Simulation summary

- Re3B [Cmcm], -1% uniaxial strain along [100]: DFT-PBE near-Fermi-level density of states (DOS, window half-width ≈ 0.2 eV) 0.541 states/eV per atom, strain energy 1.638 meV/atom, uniaxial stress (tension positive) -4.393 GPa